formula  space group  case  method  effective mass of electrons [m₀]
TlInSeTe  Ima2  +2% (010) biaxial strain, out-of-plane dimension fixed  PBEsol  0.42